formula	space group	case	method	result
GaAl2N3	P3m1	temperature: 300	Boltzmann equation in PET-MAD (on a structure that the potential relaxed and DFT didn't)	mean lattice thermal conductivity κ$_L$ at 300 K (BTE, machine learning potential) 116.2 W/mK; largest principal value of the lattice thermal conductivity tensor at 300 K (machine learning interatomic potential, phonon BTE) 145.3 W/mK; smallest principal value of the MLIP-based BTE lattice thermal conductivity tensor at 300 K 57.9 W/mK; highest-to-lowest directional ratio of lattice thermal conductivity κ$_l$ at 300 K obtained by solving the BTE with a machine learning potential (MLP) 2.51; mean phonon thermal conductivity κ$_{ph}$ at 300 K for isotopically pure material (Boltzmann transport, machine-learned force field) 122.7 W/mK; phonon MFP at 50% of cumulative κ$_L$ at 300 K from the Boltzmann transport equation with an MLIP 147.4 nm
RbAuF$_6$	R$\bar{3}$, rhombohedral	temperature: 300	Boltzmann equation in PET-MAD, on a structure that the potential relaxed and DFT didn't	mean lattice thermal conductivity κ$_L$ at 300 K (BTE, machine learning potential) 0.84 W/mK; largest principal value of the lattice thermal conductivity tensor at 300 K (machine learning interatomic potential, phonon BTE) 0.97 W/mK; smallest principal value of the MLIP-based BTE lattice thermal conductivity tensor at 300 K 0.78 W/mK; highest-to-lowest directional ratio of lattice thermal conductivity κ$_l$ at 300 K obtained by solving the BTE with a machine learning potential (MLP) 1.25; mean phonon thermal conductivity κ$_{ph}$ at 300 K for isotopically pure material (Boltzmann transport, machine-learned force field) 0.84 W/mK; relative weight of the Wigner coherence term in κ$_{lat}$ at 300 K (BTE with an ML interatomic potential) 14 %
NaRhO2	P63/mmc	temperature: 300	Boltzmann equation in PET-MAD (on a structure that the potential relaxed and DFT didn't)	mean lattice thermal conductivity κ$_L$ at 300 K (BTE, machine learning potential) 32.60 W/mK; largest principal value of the lattice thermal conductivity tensor at 300 K (machine learning interatomic potential, phonon BTE) 44.70 W/mK; smallest principal value of the MLIP-based BTE lattice thermal conductivity tensor at 300 K 8.50 W/mK; highest-to-lowest directional ratio of lattice thermal conductivity κ$_l$ at 300 K obtained by solving the BTE with a machine learning potential (MLP) 5.27; mean phonon thermal conductivity κ$_{ph}$ at 300 K for isotopically pure material (Boltzmann transport, machine-learned force field) 32.60 W/mK; MLIP-predicted mean relative line width of the phonon modes at 300 K from the Peierls-Boltzmann equation 1.2 %
PbGa$_2$O$_4$	Ama2, orthorhombic	temperature: 300	Boltzmann equation in PET-MAD, on a structure that the potential relaxed and DFT didn't	mean lattice thermal conductivity κ$_L$ at 300 K (BTE, machine learning potential) 1.36 W/mK; largest principal value of the lattice thermal conductivity tensor at 300 K (machine learning interatomic potential, phonon BTE) 1.62 W/mK; smallest principal value of the MLIP-based BTE lattice thermal conductivity tensor at 300 K 1.22 W/mK; highest-to-lowest directional ratio of lattice thermal conductivity κ$_l$ at 300 K obtained by solving the BTE with a machine learning potential (MLP) 1.32; mean phonon thermal conductivity κ$_{ph}$ at 300 K for isotopically pure material (Boltzmann transport, machine-learned force field) 1.37 W/mK; MLIP-predicted mean relative line width of the phonon modes at 300 K from the Peierls-Boltzmann equation 4.7 %
trigonal Y$_2$O$_2$S	-	temperature: 300	Boltzmann equation in PET-MAD, on a structure that the potential relaxed and DFT didn't	mean lattice thermal conductivity κ$_L$ at 300 K (BTE, machine learning potential) 13.89 W/mK; largest principal value of the lattice thermal conductivity tensor at 300 K (machine learning interatomic potential, phonon BTE) 15.43 W/mK; smallest principal value of the MLIP-based BTE lattice thermal conductivity tensor at 300 K 10.8 W/mK; highest-to-lowest directional ratio of lattice thermal conductivity κ$_l$ at 300 K obtained by solving the BTE with a machine learning potential (MLP) 1.43; mean phonon thermal conductivity κ$_{ph}$ at 300 K for isotopically pure material (Boltzmann transport, machine-learned force field) 13.94 W/mK; MLIP-predicted mean relative line width of the phonon modes at 300 K from the Peierls-Boltzmann equation 1.2 %
RbSrSb	F$\bar{4}$3m, cubic	temperature: 300	Boltzmann equation in PET-MAD, on a structure that the potential relaxed and DFT didn't	mean lattice thermal conductivity κ$_L$ at 300 K (BTE, machine learning potential) 1.83 W/mK; largest principal value of the lattice thermal conductivity tensor at 300 K (machine learning interatomic potential, phonon BTE) 1.83 W/mK; smallest principal value of the MLIP-based BTE lattice thermal conductivity tensor at 300 K 1.83 W/mK; highest-to-lowest directional ratio of lattice thermal conductivity κ$_l$ at 300 K obtained by solving the BTE with a machine learning potential (MLP) 1.00; mean phonon thermal conductivity κ$_{ph}$ at 300 K for isotopically pure material (Boltzmann transport, machine-learned force field) 1.84 W/mK; MLIP-predicted mean relative line width of the phonon modes at 300 K from the Peierls-Boltzmann equation 3.3 %
AuBS$_2$	P4$_2$/m, tetragonal	temperature: 300	Boltzmann equation in PET-MAD, on a structure that the potential relaxed and DFT didn't	mean lattice thermal conductivity κ$_L$ at 300 K (BTE, machine learning potential) 10.19 W/mK; largest principal value of the lattice thermal conductivity tensor at 300 K (machine learning interatomic potential, phonon BTE) 12.69 W/mK; smallest principal value of the MLIP-based BTE lattice thermal conductivity tensor at 300 K 8.94 W/mK; highest-to-lowest directional ratio of lattice thermal conductivity κ$_l$ at 300 K obtained by solving the BTE with a machine learning potential (MLP) 1.42; mean phonon thermal conductivity κ$_{ph}$ at 300 K for isotopically pure material (Boltzmann transport, machine-learned force field) 10.31 W/mK; MLIP-predicted mean relative line width of the phonon modes at 300 K from the Peierls-Boltzmann equation 0.8 %
RbSbO2	C2/c	temperature: 300	Boltzmann equation in PET-MAD, on a structure that the potential relaxed and DFT didn't	mean lattice thermal conductivity κ$_L$ at 300 K (BTE, machine learning potential) 1.37 W/mK; largest principal value of the lattice thermal conductivity tensor at 300 K (machine learning interatomic potential, phonon BTE) 2.59 W/mK; smallest principal value of the MLIP-based BTE lattice thermal conductivity tensor at 300 K 0.49 W/mK; highest-to-lowest directional ratio of lattice thermal conductivity κ$_l$ at 300 K obtained by solving the BTE with a machine learning potential (MLP) 5.26; mean phonon thermal conductivity κ$_{ph}$ at 300 K for isotopically pure material (Boltzmann transport, machine-learned force field) 1.37 W/mK; MLIP-predicted mean relative line width of the phonon modes at 300 K from the Peierls-Boltzmann equation 5.3 %
NaZnAs	F$\bar{4}$3m, cubic	temperature: 300, grain: 50	Boltzmann equation in PET-MAD, on a structure that the potential relaxed and DFT didn't	mean lattice thermal conductivity κ$_L$ at 300 K (BTE, machine learning potential) 1.58 W/mK; largest principal value of the lattice thermal conductivity tensor at 300 K (machine learning interatomic potential, phonon BTE) 1.58 W/mK; smallest principal value of the MLIP-based BTE lattice thermal conductivity tensor at 300 K 1.58 W/mK; highest-to-lowest directional ratio of lattice thermal conductivity κ$_l$ at 300 K obtained by solving the BTE with a machine learning potential (MLP) 1.00; mean phonon thermal conductivity κ$_{ph}$ at 300 K for isotopically pure material (Boltzmann transport, machine-learned force field) 1.59 W/mK; MLIP-predicted mean relative line width of the phonon modes at 300 K from the Peierls-Boltzmann equation 5.8 %
Rb$_2$SrHgSb$_2$	Pmc2$_1$, orthorhombic	temperature: 300	Boltzmann equation in PET-OMAD, on a structure that the potential relaxed and DFT didn't	mean lattice thermal conductivity κ$_L$ at 300 K (BTE, machine learning potential) 0.44 W/mK; largest principal value of the lattice thermal conductivity tensor at 300 K (machine learning interatomic potential, phonon BTE) 0.54 W/mK; smallest principal value of the MLIP-based BTE lattice thermal conductivity tensor at 300 K 0.32 W/mK; highest-to-lowest directional ratio of lattice thermal conductivity κ$_l$ at 300 K obtained by solving the BTE with a machine learning potential (MLP) 1.69; mean phonon thermal conductivity κ$_{ph}$ at 300 K for isotopically pure material (Boltzmann transport, machine-learned force field) 0.44 W/mK; MLIP-predicted mean relative line width of the phonon modes at 300 K from the Peierls-Boltzmann equation 5.6 %
BaTeS$_3$	Pnma, orthorhombic	temperature: 300	Boltzmann equation in PET-MAD, on a structure that the potential relaxed and DFT didn't	mean lattice thermal conductivity κ$_L$ at 300 K (BTE, machine learning potential) 0.54 W/mK; largest principal value of the lattice thermal conductivity tensor at 300 K (machine learning interatomic potential, phonon BTE) 0.57 W/mK; smallest principal value of the MLIP-based BTE lattice thermal conductivity tensor at 300 K 0.52 W/mK; highest-to-lowest directional ratio of lattice thermal conductivity κ$_l$ at 300 K obtained by solving the BTE with a machine learning potential (MLP) 1.09; mean phonon thermal conductivity κ$_{ph}$ at 300 K for isotopically pure material (Boltzmann transport, machine-learned force field) 0.55 W/mK; MLIP-predicted mean relative line width of the phonon modes at 300 K from the Peierls-Boltzmann equation 7.9 %
Si$_3$O$_4$NCl	Cm, monoclinic	temperature: 300	Boltzmann equation in PET-MAD, on a structure that the potential relaxed and DFT didn't	mean lattice thermal conductivity κ$_L$ at 300 K (BTE, machine learning potential) 14.69 W/mK; largest principal value of the lattice thermal conductivity tensor at 300 K (machine learning interatomic potential, phonon BTE) 16.75 W/mK; smallest principal value of the MLIP-based BTE lattice thermal conductivity tensor at 300 K 13.06 W/mK; highest-to-lowest directional ratio of lattice thermal conductivity κ$_l$ at 300 K obtained by solving the BTE with a machine learning potential (MLP) 1.28; mean phonon thermal conductivity κ$_{ph}$ at 300 K for isotopically pure material (Boltzmann transport, machine-learned force field) 15.07 W/mK; MLIP-predicted mean relative line width of the phonon modes at 300 K from the Peierls-Boltzmann equation 1.0 %
arsenopyrite-type RuSbTe	P21/c	temperature: 300	Boltzmann equation in PET-MAD, on a structure that the potential relaxed and DFT didn't	mean lattice thermal conductivity κ$_L$ at 300 K (BTE, machine learning potential) 18.35 W/mK; largest principal value of the lattice thermal conductivity tensor at 300 K (machine learning interatomic potential, phonon BTE) 19.18 W/mK; smallest principal value of the MLIP-based BTE lattice thermal conductivity tensor at 300 K 17.13 W/mK; highest-to-lowest directional ratio of lattice thermal conductivity κ$_l$ at 300 K obtained by solving the BTE with a machine learning potential (MLP) 1.12; mean phonon thermal conductivity κ$_{ph}$ at 300 K for isotopically pure material (Boltzmann transport, machine-learned force field) 19.31 W/mK; MLIP-predicted mean relative line width of the phonon modes at 300 K from the Peierls-Boltzmann equation 0.3 %
PbHg$_2$Se$_2$Br$_2$	I2$_1$2$_1$2$_1$, orthorhombic	temperature: 300	Boltzmann equation in PET-MAD, on a structure that the potential relaxed and DFT didn't	mean lattice thermal conductivity κ$_L$ at 300 K (BTE, machine learning potential) 0.30 W/mK; largest principal value of the lattice thermal conductivity tensor at 300 K (machine learning interatomic potential, phonon BTE) 0.39 W/mK; smallest principal value of the MLIP-based BTE lattice thermal conductivity tensor at 300 K 0.25 W/mK; highest-to-lowest directional ratio of lattice thermal conductivity κ$_l$ at 300 K obtained by solving the BTE with a machine learning potential (MLP) 1.57; mean phonon thermal conductivity κ$_{ph}$ at 300 K for isotopically pure material (Boltzmann transport, machine-learned force field) 0.31 W/mK; MLIP-predicted mean relative line width of the phonon modes at 300 K from the Peierls-Boltzmann equation 5.7 %